trigonal ZnCd2Se3 (space group P3m1), silver dopant on a cadmium site (site 2 of 2), 1 out of 8 by DFT-r2SCAN (remark: doubtful: the moment doesn't fit the electron count, so bands are partly filled on this k-mesh) => cell spin magnetic moment 0.557 μB, maximum local spin moment 0.087 μB
rhombohedral AgIrLa2 (space group R-3m) by r²SCAN+SOC => volume 29.0 A^3/atom
triclinic Cu5Sc5O13 (space group P1), yttrium dopant on a scandium site (site 3 of 5), doped with 20% yttrium by DFT (LDA) => computed largest gap near E_F 1.952 eV, computed highest occupied to lowest unoccupied eigenvalue gap 0.000 eV
monoclinic silicon ditelluride (space group P2_1/c), isolated sheet, 1 ML by HSE06+D3 => cleaving energy 0.17 J/m²
tetragonal ordered Hf0.5Zr0.5NbSi (space group I4mm), (1 0 0)-oriented surface, 5.7 Å thick layer by DFT-r2SCAN => work function φ 3.90 eV
CoIn8 (space group P-62m) by DFT-r2SCAN => unit cell dimension a 7.784 Å, c 4.013 Å, volumetric mass density 7.708 g/cm3, average nearest-neighbor distance ⟨d_NN⟩ 2.802 Å, minimum interatomic distance 2.719 Å
Mg2PdSn2 (space group I41/amd), (101) surface, 9.1 Å film by sX-LDA => computed band gap E_g 0.00 eV
orthorhombic Sr3RaS4 (space group Cmmm), neutral interstitial strontium, pure-element reservoirs, 32-atom supercell by DFT-PBEsol => defect formation enthalpy ΔH_f 3.49 eV
HfTiSi (space group P-62m), (10-10) surface, 18.0 Å film by HISS => computed band gap E_g 0.00 eV
orthorhombic ordered In0.5Ga0.5Se (space group Pmm2), lead dopant on a gallium site (site 2 of 2), 1 out of 8 by HSE06+D3(BJ) (remark: doubtful) => cell spin magnetic moment 0.000 μB, maximum local spin moment 0.000 μB
Ru3Sn7 (space group Im-3m), Bi substituting for Sn (7-fold site), 1 in 28 by r²SCAN-L (remark: doubtful: it includes the strain energy of another functional's geometry) => ΔE_sub 0.32 eV
Sn5Ge2Si5 (space group P3m1) by DFT-r2SCAN => unit cell dimension a 4.194 Å, c 20.83 Å
orthorhombic CrMo3C4 (space group Imm2), (1 0 0)-oriented surface, 5.7 Å thick layer by DFT-r2SCAN => work function φ 4.27 eV
AuCu2Ag4In2 (space group Cm) by PET-OMat-S (machine-learned potential) => E_form -0.02 eV per atom
orthorhombic Al3Cu2NiIr2 (space group Cmm2), platinum dopant on a nickel site, 1 out of 4 by DFT-PBEsol => ΔE_sub -0.29 eV
triclinic Al6GaP3As4 (space group P-1), neutral gallium antisite on the arsenic site (next to 4 Al and 2 Ga), supercell size: 28 atoms by r²SCAN+SOC => DOS near E_F (about ±0.4 eV) 0.270 states/eV per atom
Co5Pd3 (space group P3m1), (11-20) surface, 5.2 Å film by DFT-r2SCAN => net spin moment 1.35 μB per atom
orthorhombic Bi2S2Se (space group Immm) by DFT-r2SCAN => E_form -0.38 eV per atom
aluminum antimonide, copper dopant on an aluminum site, 1 out of 27 by r²SCAN+rVV10 (remark: doubtful: the moment doesn't fit the electron count, so bands are partly filled on this k-mesh) => cell spin magnetic moment 1.25 μB, maximum local spin moment 0.177 μB
rhombohedral PrBa2SbO6 (space group R-3) by PBEsol+SOC (remark: doubtful) => maximum local spin moment 1.763 μB, magnitude of the largest atomic orbital magnetic moment 1.529 μB
tetragonal AlZn2AgSe4 (space group I-42m), (1 0 0)-oriented surface, 14.4 Å thick layer by DFT-PBEsol => surface formation energy 0.65 J/m²
rhombohedral GaZnAu4Sc2 (space group R-3m), (11-20)-oriented surface, 9.2 Å thick layer by PET-OMat-S (machine-learned potential) => surface formation energy 0.93 J/m²
monoclinic Ge2C (space group P2_1), neutral missing germanium atom (next to 4 Ge), supercell size: 24 atoms by GFN1-xTB (tight binding) => DOS near E_F (about ±0.4 eV) 0.244 states/eV per atom
orthorhombic Sn8AgCu (space group C222) by revTPSS => computed band gap E_g 0.00 eV
orthorhombic Cu6Au5Pt (space group Immm), (0 0 1)-oriented surface, 5.9 Å thick layer by DFT-r2SCAN => surface formation energy 1.35 J/m²
AlB2-type uranium diboride, neutral carbon interstitial, supercell size: 36 atoms by HSE12s => DOS near E_F (about ±0.4 eV) 0.574 states/eV per atom
rhombohedral SrBa3LiB3N6 (space group R-3m) by DFT-r2SCAN => hole effective mass (harmonic mean over directions) 0.806 m_e
monoclinic Al2Cu9Sc (space group C2/m), neutral copper antisite on the aluminum site, supercell size: 36 atoms by r²SCAN+D3(BJ)-ATM => DOS near E_F (about ±0.4 eV) 0.446 states/eV per atom
orthorhombic Hg3SSeTe (space group Imm2), neutral missing mercury atom (next to 2 Se and 2 Te), supercell size: 30 atoms by r²SCAN+D4 => computed highest occupied to lowest unoccupied eigenvalue gap 0.141 eV
tetragonal CuAu2Sc3 (space group P4/mmm), (1 0 1)-oriented surface, 9.4 Å thick layer by DFT-r2SCAN => surface formation energy 1.61 J/m²
monoclinic Cd2PbSe3 (space group C2/c) by DFT-PBEsol => bulk modulus 63 GPa
monoclinic ordered Ba0.75Sr1.25Bi2O5 (space group Pm) by DFT-r2SCAN => average nearest-neighbor distance around Sr (CN = 6) 2.569 Å, average nearest-neighbor distance around Ba (CN = 6) 2.725 Å